Calculations on Al<sub>3</sub>PtMg<sub>2</sub>CaGe<sub>2</sub> (No. 38) with r²SCAN yield a field gradient Vzz (Ca) of -0.65 ×10²¹ V/m², a field gradient's asymmetry (Ca) of 0.60, a quadrupole coupling size (Ca) of 0.644 MHz, a highest NQR line (Ca) of 0.133 MHz, a field gradient Vzz (Mg) of -0.95 ×10²¹ V/m² and a field gradient's asymmetry (Mg) of 0.04.